DFT results

Task: estimate the DFT-PBEsol result for the (100) surface of Ge2Si5C (I-4) (10.5 Å film).
Answer: electron affinity 4.45 eV

Q: What does DFT-PBE give for the (11-20) surface of TiHfCN (R-3m) (7.8 Å film)?
A: The work function is 3.25 eV.

Q: What does DFT-r2SCAN give for the (100) silver indium selenide surface (#129) (3.9 Å thick layer)?
A: The work function is 4.38 eV.

Task: estimate the DFT-PBEsol result for the (100) ordered CdS0.5Se0.5 surface (#31) (4.2 Å thick layer).
Answer: ionization energy 5.83 eV

Task: estimate the PET-OMat-S (machine-learned potential) result for LaY3N4 (#221).
Answer: energy of mixing from LaN and YN in the Fm-3m structure 66.19 meV/atom

Task: estimate the DFT-PBE result for SrAl2Ga2 (#139).
Answer: density of states within about 0.4 eV of the Fermi level 0.313 states/eV per atom

Task: estimate the DFT-PBEsol result for Ni_Co in cobalt (#225) (1 out of 27).
Answer: lattice constant a 3.464 Å, mean distance from the doped site to its 12 nearest neighbours 2.455 Å and change in volume per atom -0.008 %

Q: What does PET-MAD-S 1.6+D3(BJ) (machine-learned potential) give for zinc silicon nitride (#160)?
A: The volume is 10.3 Å³ per atom.

Q: What does PET-OMAD-S (machine-learned potential) give for neutral V_Mo (site 1 of 2) in molybdenum mononitride (#194) (supercell of 32 atoms, under nitrogen-rich conditions)?
A: The formation energy is -0.51 eV.

Q: What does DFT-PBE give for the (001) surface of rock-salt SnAs (Fm-3m) (11.4 Å film) (remark: doubtful: it includes the strain energy of another functional's geometry)?
A: The surface energy is 0.30 J/m².

Task: estimate the r2SCAN+D3(BJ) result for ordered Hf0.5Ti0.5SnS2.5Se1.5 (#6).
Answer: mean distance from Ti to its 6 nearest neighbours 2.527 Å and mean distance from Hf to its 6 nearest neighbours 2.569 Å

Task: estimate the DFT-PBEsol result for the (110) HfPdAl surface (#216) (6.5 Å thick layer).
Answer: surface energy 1.75 J/m²

Q: What does PET-OMat-S (machine-learned potential) give for NiCuAl3 (#156)?
A: The lowest optical phonon at the zone centre (negative if imaginary) is 159.5 cm⁻¹.

Task: estimate the DFT (LDA) result for Zn_Pt in L12 PtAu3 (#221) (1 out of 8) (remark: doubtful: it includes the strain energy of another functional's geometry).
Answer: substitution energy -1.11 eV

Experiment gives SiC (hexagonal, P63mc) a mean surface energy of 3 J/m².
Q: What does non-SCC DFTB (tight binding) give for the (11-20) surface of SiC (R3m) (6.2 Å film)?
A: The surface energy is 2.47 J/m².

Task: estimate the PBE+D3 result for InAlO3 (#161).
Answer: electron effective mass 0.28 electron masses

Q: What does DFT-r2SCAN give for neutral V_Hf (next to 3 C and 3 N) in ordered Hf1.5Ti1.5CN2 (#8) (36-atom simulation cell, with respect to the elemental phases)?
A: The formation energy is 4.65 eV.

Task: estimate the DFT-PBE result for neutral Co_Ni in Co2NiSi6 (#164) (36-atom simulation cell, with respect to the elemental phases).
Answer: formation energy -0.17 eV

Q: What does DFT-PBE give for a neutral Sb vacancy (next to 4 Al) in InAl3Sb4 (Pmm2) (32-atom cell)?
A: The mean outward shift of the defect site's first shell of neighbours is -0.273 Å and the largest shift of a host atom is 0.338 Å.

Task: estimate the LAK result for RuIr3Si8 (#65).
Answer: density of states within about 0.4 eV of the Fermi level 0.394 states/eV per atom

Task: estimate the EAM (force field) result for the (11-20) TiW2 surface (#164) (4.4 Å thick layer).
Answer: surface energy 2.03 J/m²

Q: What does DFT-PBE give for La3LuO4Cl4 (#107)?
A: The mean electronic relative permittivity is 4.288, the long-wavelength refractive index (mean over directions) is 2.071 and the birefringence (extraordinary less ordinary index) is -0.068.

Q: What does DFT-PBE give for the (110) surface of Li2ClF (P4/mmm) (11.9 Å film) (remark: doubtful: the cells may differ in a second way, such as a distortion that only some of them made, so their differences needn't come from the stated change)?
A: The surface energy is -0.12 J/m².

Task: estimate the DFT-PBEsol result for the (110) surface of Mn3Si (Fm-3m) (7.9 Å film).
Answer: mean distance to the nearest neighbour 2.383 Å, distance between the film's outermost nuclei 6.050 Å and shortest distance between two atoms 2.353 Å

Task: estimate the DFT-PBEsol result for Sb substituting for Sn in Cu2FeSnS4 (Fmm2) (1 in 4) (remark: doubtful).
Answer: net spin moment of the cell 0.183 μB and largest spin moment on one atom 2.915 μB

Q: What does DFT-r2SCAN give for the (110) TiGeSi surface (#22) (6.3 Å thick layer)?
A: The density of states within about 0.2 eV of the Fermi level is 0.415 states/eV per atom.

Task: estimate the HSEsol result for a sheet of GeSb2Se4 (R3m) (1 layer) (remark: doubtful).
Answer: electron affinity 4.81 eV

Q: What does DFT-PBEsol give for the (010) ordered Na0.5Li0.5AlO2 surface (#12) (5.7 Å thick layer)?
A: The electron affinity is 2.00 eV.

Task: estimate the DFT (LDA) result for In4SnGeSi2O14 (Cm).
Answer: volume 12.4 Å³ per atom

Task: estimate the r2SCAN+rVV10 result for the (110) aluminum arsenide surface (16.2 Å thick layer) (remark: doubtful: it includes the strain energy of another functional's geometry).
Answer: surface energy 0.98 J/m²

Task: estimate the revPBE result for a (001) thin film of silver (t ≈ 12 Å, outermost Ag atoms replaced with Cu).
Answer: work function 4.22 eV

Task: estimate the DFT-PBEsol result for Ga2NAs (#115).
Answer: lattice constant a 3.595 Å and lattice constant c 5.077 Å